Calculated properties

- trigonal PbB2O3F2 (P31m), two-dimensional crystal, 1-layer slab: r2SCAN+rVV10 E_form -2.41 eV/atom